Simulation summary

crystal	symmetry	method	Nb orbital moment for magnetization along [1 −1 0] [μB]	Nb orbital moment for magnetization along [110] [μB]
NbV5Sn2	P-4m2, tetragonal	r²SCAN with spin–orbit coupling	-0.005	-0.005